## Ag5Zn2 [C2/c]
r²SCAN results
states at the Fermi level per eV per atom of its element (Ag 4d): 0.034
states at the Fermi level per eV per atom of its element (Zn 3d): 0.004